r2SCAN gives Rb4NaMg3F12 (space group Im-3m) an imaginary part of the interband dielectric function at 0.5 eV of 0.64, an imaginary part of the interband dielectric function at 0.75 eV of 0.44, an imaginary part of the interband dielectric function at 1 eV of 0.34, an imaginary part of the interband dielectric function at 1.25 eV of 0.14, an imaginary part of the interband dielectric function at 1.5 eV of 0.04 and an imaginary part of the interband dielectric function at 2 eV of 0.02.
r2SCAN+rVV10 predicts that FrLaZnTe3 (space group Cmcm) has a minimum Zn–Te interatomic distance of 2.64 Å, a minimum La–Te interatomic distance of 3.18 Å and a minimum Fr–Te interatomic distance of 3.89 Å.
HSE06 gives orthorhombic PbO (space group Fmm2) a calculated E_gap of 2.71 eV. In the lab, PbO (phase not stated) shows a band gap of 1.9 eV (298 K).
r2SCAN+rVV10 gives monoclinic K₃CeNp₂Te₆ (space group C2/m) a minimum Np–Te interatomic distance of 3.17 Å, a minimum Ce–Te interatomic distance of 3.19 Å and a minimum K–Te interatomic distance of 3.49 Å.